Ti8VSb2 (Immm, orthorhombic) by r²SCAN => largest spin magnetic moment in an atom-centered sphere 0.64 μ_B
La2MnCuN (P4/mmm, tetragonal) by r²SCAN => largest spin magnetic moment in an atom-centered sphere 2.81 μ_B
V4Mn2Ge3C3 (C2/c, monoclinic) by r²SCAN => largest spin magnetic moment in an atom-centered sphere 2.75 μ_B, energy of the lowest competing magnetic order relative to the lowest altermagnetic order -53 meV per magnetic atom
LiCrGeS3 (P21/m, monoclinic) by r²SCAN+rVV10 => largest spin magnetic moment in an atom-centered sphere 2.70 μ_B
Mn4Se2S3 (C2/m) by r²SCAN => largest spin magnetic moment in an atom-centered sphere 4.17 μ_B
La5Fe3Al2 (I213, cubic) by r²SCAN => largest spin magnetic moment in an atom-centered sphere 2.36 μ_B
Na2ScPaSe4 (P2/m) by r²SCAN => largest spin magnetic moment in an atom-centered sphere 1.17 μ_B
ScCoIn2 (Cmcm, orthorhombic) by r²SCAN => largest spin magnetic moment in an atom-centered sphere 1.29 μ_B
HgZnNiF6 (P-31c, trigonal) by r²SCAN+U => largest spin magnetic moment in an atom-centered sphere 1.75 μ_B
monoclinic copper niobate (P21/c, monoclinic) by r²SCAN => largest spin magnetic moment in an atom-centered sphere 0.69 μ_B, energy of the lowest competing magnetic order relative to the lowest altermagnetic order -2.9 meV per magnetic atom
ZrFe3Co3Ga6 (P-1, triclinic) by r²SCAN => largest spin magnetic moment in an atom-centered sphere 2.64 μ_B
MoMn2 (P63/mmc, hexagonal) by r²SCAN => largest spin magnetic moment in an atom-centered sphere 2.87 μ_B, energy of the lowest competing magnetic order relative to the lowest altermagnetic order -188 meV per magnetic atom
Sr3Mn2Cu2P4 (P-3m1, trigonal) by r²SCAN => largest spin magnetic moment in an atom-centered sphere 3.86 μ_B
ScHf2Fe4Ge4 (Immm, orthorhombic) by r²SCAN => largest spin magnetic moment in an atom-centered sphere 2.37 μ_B, energy of the lowest competing magnetic order relative to the lowest altermagnetic order -5.0 meV per magnetic atom
Cs2PaUSe6 (Fm-3m, cubic) by r²SCAN+rVV10 => largest spin magnetic moment in an atom-centered sphere 1.30 μ_B
CaFe2AsN (Cmcm, orthorhombic) by r²SCAN => largest spin magnetic moment in an atom-centered sphere 2.48 μ_B, energy of the lowest competing magnetic order relative to the lowest altermagnetic order -225 meV per magnetic atom